Calculations on Ca2PtN2 in I4/mmm with r2SCAN meta-GGA yield a density of 6.27 g/cm³, an energy above competing phases of -12 meV/atom and a cohesive energy of 4.75 eV/atom.
With r2SCAN+rVV10, we obtain for Nb₃Bi₂S₆ in P6₃/mcm, hexagonal a density of 5.95 g/cm³, an energy above competing phases of -30 meV/atom, a cohesive energy of 5.06 eV/atom and a states at Fermi level of 0.34 per eV per atom.
With r2SCAN meta-GGA, we obtain for mercury(II) molybdate (HgMoO₄) in C2/c, monoclinic a density of 7.24 g/cm³, an energy above competing phases of -63 meV/atom and a cohesive energy of 4.49 eV/atom.
With r2SCAN meta-GGA, we obtain for Ag₂Sr in Imma, orthorhombic a density of 6.58 g/cm³, an energy above competing phases of -43 meV/atom, a cohesive energy of 2.80 eV/atom and a states at Fermi level of 0.35 per eV per atom.
Calculations on Al₆Fe₅ in Immm, orthorhombic with r2SCAN meta-GGA yield a density of 5.03 g/cm³, an energy above competing phases of 48 meV/atom, a cohesive energy of 4.29 eV/atom and a states at Fermi level of 0.40 per eV per atom.
Calculations on RbBa2Bi5 in Cmc21 with r2SCAN+rVV10 yield a density of 7.33 g/cm³, an energy above competing phases of 39 meV/atom and a cohesive energy of 2.95 eV/atom.
With r2SCAN meta-GGA, we obtain for RuIr5 in Cmmm a density of 20.90 g/cm³, an energy above competing phases of -4 meV/atom, a cohesive energy of 7.00 eV/atom and a states at Fermi level of 0.76 per eV per atom.
With r2SCAN meta-GGA, we obtain for Al₃Ag₂Ca in P6/mmm, hexagonal a density of 4.86 g/cm³, an energy above competing phases of -28 meV/atom, a cohesive energy of 3.40 eV/atom and a states at Fermi level of 0.25 per eV per atom.
With r2SCAN+U, we obtain for CoGa2O4 in Fd-3m a density of 5.98 g/cm³ and an energy above competing phases of -50 meV/atom.
With r2SCAN+rVV10, we obtain for NbIrTe4 in P2/m a density of 8.08 g/cm³, an energy above competing phases of 184 meV/atom, a cohesive energy of 4.35 eV/atom and a states at Fermi level of 0.31 per eV per atom.
With r2SCAN meta-GGA, we obtain for PbMg7Sb8F40 in P1 a density of 4.40 g/cm³, an energy above competing phases of 50 meV/atom and a cohesive energy of 4.20 eV/atom.
With r2SCAN+rVV10, we obtain for Ag₃SmSe₃ in R-3, rhombohedral a density of 7.15 g/cm³ and an energy above competing phases of 30 meV/atom.
With DFT (PBEsol), we obtain for V36CrRh17C18 in P-6m2 a density of 7.98 g/cm³, an energy above competing phases of 12 meV/atom and a states at Fermi level of 0.83 per eV per atom.
With DFT (PBEsol), we obtain for Mg₂GeN₂ in P4₂/mbc, tetragonal a density of 4.19 g/cm³, an energy above competing phases of 100 meV/atom and a states at Fermi level of 0.03 per eV per atom.
With r2SCAN meta-GGA, we obtain for Ga4TiO8 in Cmc21 (no spin) a density of 5.62 g/cm³ and a cohesive energy of 5.31 eV/atom.
Calculations on HgLiPS₄ in I-4, tetragonal with optB86b-vdW yield a density of 3.76 g/cm³ and an energy above competing phases of 16 meV/atom.
With r2SCAN meta-GGA, we obtain for magnesium sesquicarbide (Mg₂C₃) in C2/m, monoclinic a density of 2.59 g/cm³, an energy above competing phases of 112 meV/atom and a cohesive energy of 5.14 eV/atom. As measured, it has a density of 2.58 g/cm³ (β, monoclinic).
Calculations on Ba₃Rb₂I₈ in C2/m, monoclinic with r2SCAN+rVV10 yield a density of 3.65 g/cm³, an energy above competing phases of 98 meV/atom and a cohesive energy of 3.43 eV/atom.
Calculations on gallium phosphide (GaP) with r2SCAN meta-GGA yield a density of 4.13 g/cm³ and a cohesive energy of 3.64 eV/atom. Experimentally, it has a density of 4.13 g/cm³ (zincblende, 300 K) and a cohesive energy of 174 kcal/mol (zincblende).
With vdW-DF3-opt2, we obtain for rhombohedral NdOF in R-3m a density of 6.67 g/cm³ and an energy above competing phases of -51 meV/atom. Experimentally, NdOF (phase not stated) has a density of 6.69 g/cm³.
With r2SCAN+rVV10, we obtain for Ba2Ga7Sn in P-4m2 a density of 6.32 g/cm³, an energy above competing phases of 15 meV/atom, a cohesive energy of 3.41 eV/atom and a states at Fermi level of 0.25 per eV per atom.
Calculations on Tl₂GeSe₃ in P-1, triclinic with r2SCAN meta-GGA yield a density of 6.51 g/cm³, an energy above competing phases of -2 meV/atom and a cohesive energy of 3.06 eV/atom. Experimentally, it has a density of 6.81 g/cm³ (triclinic, X-ray density).
With r2SCAN meta-GGA, we obtain for Sc2In4O9 in P-3c1 a density of 6.18 g/cm³, an energy above competing phases of 41 meV/atom and a cohesive energy of 5.36 eV/atom.
With r2SCAN meta-GGA, we obtain for zinc oxide (ZnO) a density of 5.70 g/cm³, an energy above competing phases of -968 meV/atom and a cohesive energy of 3.77 eV/atom. Experiment gives it a density of 5.68 g/cm³ (zincite, specific gravity) and a cohesive energy of 174 kcal/mol (four-coordinate structure).